First-principles data

Compound & Space group & Case & Theory & Result \\
\hline
Sc2Rh3Ge5 & C2/c & - & r²SCAN & mass density 7.50 g/cm^3; energy relative to competing phases 89 meV per atom; cohesive energy per atom 5.06 eV atom⁻¹; DOS at the Fermi level 0.46 per eV per atom \\
orthorhombic lithium nickel oxide LiNi$_{2}$O$_{4}$ & Imma, No. 74 & - & r²SCANh & calculated E$_{g}$ (direct) 1.79 eV; mass density 4.92 g/cm^3; energy relative to competing phases -13 meV per atom \\
orthorhombic rubidium titanium oxide Rb$_{2}$TiO$_{3}$ & Cmce, No. 64 & - & HSE & calculated E$_{g}$ (direct) 5.57 eV; calculated E$_{g}$ (with SOC) 5.54 eV; mass density 3.64 g/cm^3; energy relative to competing phases -37 meV per atom \\
orthorhombic calcium tin oxide Ca$_{2}$SnO$_{4}$ & Pbam, No. 55 & - & ensemble Monte Carlo (on r²SCAN's valleys corrected by HSE06) & percentage fall in electron velocity from its maximum on doubling the field 26 %; peak drift velocity v$_{p}$ of electrons 2.21 10⁷ cm/s; E-field to attain 90% of max. electron velocity 430 kV/cm; Monte Carlo electron mobility along the field 160 cm² V⁻¹ s⁻¹; threshold field E$_{th}$ for peak electron velocity 590 kV/cm; average electron energy at 300 kV/cm 0.092 eV \\
monoclinic AsSbTe$_{3}$ & C2/m, No. 12 & - & r²SCAN+rVV10 & mass density 6.19 g/cm^3; energy relative to competing phases -2 meV per atom; cohesive energy per atom 2.74 eV atom⁻¹ \\
MgGeAs2 & I-42d & - & full matrix elements in PBEsol, on HSE06's bands & μ$_{n}$ computed using full matrix elements 3700 cm² V⁻¹ s⁻¹; hole mobility μ$_{h}$ (full matrix elements) 560 cm² V⁻¹ s⁻¹ \\
CdGeO$_{3}$ ilmenite & - & - & r²SCAN & phononic thermal conductivity κ$_{ph}$ parallel to the crystallographic a axis at 300 K from the BTE at the r2SCAN level 9.62 W/(m·K); phonon thermal conductivity along b at 300 K from r²SCAN Boltzmann transport calculations 9.62 W/(m·K); lattice contribution to the c-axis thermal conductivity at 300 K from Boltzmann transport theory at the r2SCAN level 7.36 W/(m·K); mean free path above which phonons carry half of the heat at 300 K (Boltzmann transport, r²SCAN) 59.3 nm; mean κ$_{lat}$ at 300 K with no phonon–isotope scattering (r2SCAN phonon BTE) 9.02 W/(m·K); four-phonon contribution to the total scattering rate of heat-carrying phonons at 300 K (BTE, r2SCAN) 6.0 % \\
NiNb2O6 & Pbcn & (310) surface & r²SCAN+U & surface energy γ 1.12 J/m² \\